Mo((CH3)3CN) adsorbed on Mo(110) precovered with 10.7 O per nm², 1.12 nm² cell / optB88-vdW//rev-vdW-DF2 (remark: the same calculation in rev-vdW-DF2 missed its lab check on clean surfaces; the layer rearranges into a higher form than its reference, and a lower one may exist; the layer has a lower arrangement that the search missed) / formation energy taking Mo(s), CH4(g), NH3(g) and H2(g) as the reference states: 2.86 eV
fluorine-on-oxygen substitutional defect in InGaZnO4 (amorphous, 3 K/ps cooling), O site, original bond lengths Zn–O 1.96 Å, Ga–O 2.02 Å, In–O 2.19 and 2.26 Å, E_F at the CBM, referenced to ½F2 and ½O2 / r2SCAN (remark: a learned potential made the glass; not checked against measurements; one site in one model) / defect formation energy E^f[X^q] for q = +1: -0.85 eV
Mo2N [#141], Cu_{i} migration / r2SCAN / q_Bader(Cu) at the transition state: -0.26 e / transition-state copper magnetic moment: 0.0 μ_B / saddle-point relaxation volume: 15.9 Å^3 / d_min(Cu-Mo) at the TS: 2.16 angstrom / d_min(Cu-N) at the TS: 2.54 angstrom
(001)-oriented SrRuO3/P4mm-PbZr0.5Ti0.5O3/SrRuO3 heterostructure with SrO-terminated electrodes under short-circuit boundary conditions, 17 cation planes thick, ending in (Zr,Ti)O2, ordered alloy, cubic perovskite SrRuO3 strained to fit the film, abrupt single-domain model / LDA on r²SCAN+rVV10 geometries (remark: not checked against measurements; sensitive to spin; a band edge is near the Fermi level in r2SCAN+rVV10, so carriers may spill into the film) / electric field in the film perpendicular to the interfaces (positive in the polarisation direction): -5.4 MV/cm
HF-covered Si(110):H (one H atop each top-layer Si atom, 4.8 adsorbed HF per nm²), reaction HF(g) → HF(surface, split or whole), surface unit cell of 1.25 nm² / rev-vdW-DF2//r²SCAN+rVV10 (remark: r2SCAN+rVV10 missed its lab check on metals; a rebuilt layer, which a real surface needn't reach) / average reaction energy from zero to this coverage: -1.07 eV / average reaction energy from 3.2 per nm² to this coverage: -1.28 eV
zinc-blende SiGe, complex formed by a vacancy on the Si sublattice and C on the Si site (V_{Si}–C_{Si}), ordered alloy phase, net charge -1, electron spin 1/2, defect symmetry ≈ Cs / HSE06 (remark: the ground state is unsure; may be spin-contaminated) / total carbon spin population: -0.04 electrons / total germanium spin population: 0.68 electrons / total silicon spin population: 0.36 electrons
surface formed by adsorbing 14.2 Cl per nm² on clean NiSi(010) (Miller indices in the Pnma cell whose shortest axis is b), reaction Cl(g) → Cl(surface), surface unit cell of 1.13 nm² / r²SCAN+rVV10 (remark: not checked against measurements; a rebuilt layer, which a real surface needn't reach; the starting surface has a lower form) / average reaction energy from zero to this coverage: -3.16 eV
gaseous PMe2(iPr) / PBE0-D3(BJ) / electric dipole moment: 1.34 D / highest occupied molecular orbital (HOMO) energy: -6.28 eV / theoretical ε_LUMO − ε_HOMO: 6.11 eV / ZPVE: 445.0 kJ/mol / molar entropy under standard conditions of pressure, 298 K: 380 J/(mol K) / harmonic frequency of the strongest IR band: 3037 1/cm
non-crystalline Al2O3 carrying 7.2 OH per nm² of surface, O atom (bonded to C, and to Al of the surface) of intact adsorbed MeCHO, coverage = 0.90/nm2 / r²SCAN on r²SCAN+rVV10 geometries (remark: one small patch, and a learned potential made the glass; the surface is metastable, as it has a lower form; at best metastable, as a reacted form is lower) / Bader charge on O in the ground state: -1.24 e
attack of Cl⁻(aq) that cleaves the Al–O linkage in Al(OH)2(H2O)–OSi(OH)3 (a molecular model of aluminum silicate), 3 extra explicit H2O, [etchant] = 1 M, incoming ligand coordinates to the metal first / LC-ωPBE-D3(BJ)/SMD//B3LYP-D4 (remark: this method missed its lab check; includes the metal's uptake of water; the metal may hold too few waters; forms with a further bridge, which can be much lower, were left out) / Gibbs free energy of the reactant complex relative to the separated reactants at 25 °C: -18.8 kJ/mol / relative Gibbs energy of TS1 (Al-Cl bond forming and H transfer, 25 °C, separated reactants taken as zero): 32.2 kJ/mol / free energy at 25 °C of the intermediate with the bond unbroken and a new non-aqua ligand on the metal centre, relative to the isolated reactants: 19.4 kJ/mol / free energy of the second transition state (Al–O bond breaking) relative to the isolated reactants at 25 °C: 35.0 kJ/mol / ΔG of the product complex vs. separated reactants (25 °C): 10.0 kJ/mol
(0001) surface of wurtzite CoO bearing 5.7 bridging OH groups per square nanometre, representing cobalt native oxide, reaction [C4H9S]* + Ru(EtCp)2 → EtCp* + [C4H9S]Ru(EtCp) (Ru(EtCp)2 = bis(ethylcyclopentadienyl)ruthenium) at a full inhibitor layer of butanethiol (bound by BuSH + OH* → C4H9S* + H2O; 5.7 per nm²), less one molecule per cell,, supercell area 1.40 nm², p_gas = 10 Pa / transition-state theory on r²SCAN+rVV10 (remark: not checked against measurements; from a constrained structure, not a true saddle; with estimated vibrations) / base-10 logarithm of the Arrhenius A factor for reaction from the adsorbed precursor state in s⁻¹ at 250 °C: 13.3 / log10 of the forward rate constant from the adsorbed state (s⁻¹) at 250 °C: -48.4
HfZrO4 [#7], N in an interstitial position (N_{i}), polar orthorhombic phase, Hf and Zr in alternate (001) planes, charge 0, spin 1/2, about C1 symmetry, nucleus: Zr with 7 O at 2.03 to 2.27 Å, 4.58 Å from the atom with the most spin / HSE06 (remark: the isotropic part is numerically unsure by about 3 MHz; the isotropic part lacks core polarization) / isotropic component of the ⁹¹Zr hyperfine tensor: -5.43 MHz
reaction Ti(C6H6)2* → Ti(cyclo[CCHCHCHCHCH])(C6H6)* + H* on Si-terminated C49-TiSi2(021) (axes a < c < b) / r²SCAN+rVV10//rev-vdW-DF2 (remark: this method puts whole depositions too far uphill) / reaction energy with each species adsorbed separately: -1.56 eV
baddeleyite-type HfO2, Co in an interstitial position (Co_{i}), spin-polarized, total moment 2 μB at charge state +1 and 1 μB at charge state 0, not the lowest-energy structure but a metastable one at charge state 0 / r2SCAN (remark: the host also self-traps holes; such energies were too low in their lab check) / E_em^vert (h⁺ capture, initial q = 0): 2.65 eV / vertical photoionization energy for hole emission from charge state +1: 4.58 eV
quartz (SiO2) [#154], complex formed by H in an interstitial position and As on the Si site (H_{i}–As_{Si}), spin-1/2 center with charge -1 and roughly C1 symmetry / DD-PBE0 on HSE06 geometries (remark: this charge is never the stable one) / total arsenic spin population: 0.69 electrons / total hydrogen spin population: 0.02 electrons / total oxygen spin population: 0.28 electrons / total silicon spin population: 0.01 electrons
amorphous multicomponent oxide with In, Ga and Zn cations in a mole ratio of 4:1:1, In atom (neighbours O at 2.05, 2.09, 2.19, 2.19, 2.20 and 2.26 Å; nearest metal Zn at 3.03 Å), no defects, quench #3 / HSE06 ΔSCF on r²SCAN geometries (remark: not checked against measurements; a learned potential made the glass) / core-electron binding energy shift ΔCEBE of In 3d from the In mean in the defect-free film: -0.50 eV
Ru (0001), bare, reaction [CH3O3S]* + HfCp(NMe2)3 → NMe2* + [CH3O3S]Hf(C5H5)(NMe2)2* (HfCp(NMe2)3 = (cyclopentadienyl)tris(dimethylamido)hafnium) at a full inhibitor layer of methanesulfonic acid (bound by MeSO3H → CH3SO3* + ½ H2; 5.7 per nm²), supercell area 1.57 nm², p_gas = 10 Pa / transition-state theory on r²SCAN+rVV10 (remark: not checked against measurements; from a constrained structure, not a true saddle; the final products' energy is unknown; with estimated vibrations) / log₁₀ of the net reaction rate per surface site (s⁻¹) at 150 °C, side reactions ignored: -76.1 / log₁₀ of the net reaction rate per surface site (s⁻¹) at 250 °C, side reactions ignored: -62.9 / log₁₀ of the net reaction rate per surface site (s⁻¹) at 350 °C, side reactions ignored: -53.9
W (110), bare, trichloro(cyclopentadienyl)hafnium adsorbed on a full inhibitor layer of butanethiol (bound by BuSH → C4H9* + S* + ½ H2; 2.7 per nm²), supercell area 1.48 nm², p_gas = 10 Pa / transition-state theory on optB88-vdW//r²SCAN+rVV10 (remark: not checked against measurements; with estimated vibrations) / log10 of the equilibrium fractional coverage by the intact molecule at 250 °C, ignoring reactions: -6.0
Mo(110)–amorphous Al2O3–Mo(110) junction with O added at an areal density of 6.2 nm⁻², O atom (bonded to 1 Si at 1.64 Å and 2 Al at 1.82 to 1.95 Å; bonded to the added Si; 3.9 Å into the amorphous Al2O3 from the electrode's outer plane) at Si on Al's site (2.9 Å into the amorphous Al2O3 from the electrode's outer plane) in a stack / r2SCAN (remark: one small model of the interface; the stack has a lower, rebuilt form; includes a wider rearrangement of the stack) / Bader charge on O in the ground state: -1.72 e / electron accumulation on the atom upon its core ionization, counted over bands within approx. 1 eV of the Fermi level: 0.00
O vacancy close to the Al0.25Ga0.75N(0001)/Al2O3 interface, 3.0 Å into amorphous Al2O3 from interface 1 (Ga face, (0001), of Al0.25Ga0.75N), site bonded to 4 Al, E_F at the Al0.25Ga0.75N VBM, relative to O2 molecules / HISS (remark: one site in one model; not checked against measurements) / E^f (q = +1): 3.13 eV / E^f (q = 0): 7.13 eV
amorphous Ga-Zn oxide (Ga:Zn = 5:1), Zn atom (bonded to 4 O; 2.44 Å from the defect) at interstitial H (charge +1; as a hydroxyl; nearest metals Zn at 2.4 Å, Ga at 2.6 Å, Ga at 2.6 Å, Zn at 2.8 Å and Zn at 2.8 Å) / HSE06 on r²SCAN geometries (remark: such values missed their lab check; a learned potential made the glass) / ⁶⁷Zn quadrupolar coupling constant C_Q: 33.2 MHz
P2* dissociation into 2 P* on the Al/Sc-terminated Al3Sc(111) surface / r²SCAN+rVV10//rev-vdW-DF2 (remark: the same calculation in rev-vdW-DF2 missed its lab check) / activation energy from the adsorbed reactant: 0.52 eV
splitting of a free MoBr5 molecule into neutral MoBr4 and Br fragments / PBE0-D3(BJ)//ωB97X-D3(BJ) (remark: not checked against measurements) / BDE at 0 K: 1.26 eV
amorphous In-Ga-Zn oxide (In:Ga:Zn = 5:1:6), O atom (neighbours Zn at 1.92 Å (which has 4 O), Zn at 1.99 Å (3 O), Zn at 2.09 Å (4 O); H at 2.29 Å; 1.69 Å from the defect) at an O vacancy holding one H (charge -1; as H on metal; the missing O was bonded to 1 In, 1 Ga and 2 Zn; nearest metals Zn at 1.9 Å, Ga at 1.9 Å, In at 2.2 Å, Zn at 2.3 Å and Zn at 3.4 Å) / LAK on r²SCAN geometries (remark: such values missed their lab check; a learned potential made the glass; it may ionize in a larger cell; metals trap two of the electrons, and in HSE06 such forms are almost never as stable as charge +1) / C_Q (e²qQ/h) of ¹⁷O: -4.87 MHz / EFG asymmetry parameter η: 0.69